Simulation summary

ZrRhCuSn (F-43m, no. 216)
functional: rev-vdW-DF2
density of states within about 0.2 eV of the Fermi level: 0.325 states/eV per atom
mean Fermi velocity: 2.603 10⁵ m/s

ScCd2 (P6/mmm, no. 191)
functional: DFT (LDA)
density of states within about 0.2 eV of the Fermi level: 0.720 states/eV per atom
mean Fermi velocity: 4.862 10⁵ m/s
shear modulus (Hill average): 41.50 GPa
Young's modulus (Hill average): 106.6 GPa
elastic constant C11: 167.4 GPa
elastic constant C12: 62.76 GPa

NiCu3In2 (P-3m1, no. 164)
functional: HISS
density of states within about 0.2 eV of the Fermi level: 0.239 states/eV per atom

Pd3Zn (Pmmm, no. 47), with the lattice vectors of Rh3Zn
functional: rev-vdW-DF2
remark: doubtful: the average over energy may be far from the value at the Fermi level itself, and can even change the other way
density of states within about 0.2 eV of the Fermi level: 0.870 states/eV per atom

LaCuGa2Al (Imm2, no. 44)
functional: BEEF-vdW
density of states within about 0.2 eV of the Fermi level: 0.300 states/eV per atom

ZrTaAl4 (F-43m)
functional: DFT-PBEsol
density of states within about 0.2 eV of the Fermi level: 0.437 states/eV per atom
shear modulus (Hill average): 94.50 GPa
Young's modulus (Hill average): 230.4 GPa
elastic constant C11: 276.5 GPa
elastic constant C12: 66.90 GPa
elastic constant C44: 88.21 GPa

SnCdS2 (R-3m, no. 166), with the lattice vectors of SnHgS2
functional: rSCAN
density of states within about 0.2 eV of the Fermi level: 0.208 states/eV per atom
mean Fermi velocity: 4.935 10⁵ m/s

BaLuTe2 (P4/mmm, no. 123), with the lattice vectors of BaLaTe2
functional: WC
density of states within about 0.2 eV of the Fermi level: 0.634 states/eV per atom
mean Fermi velocity: 5.165 10⁵ m/s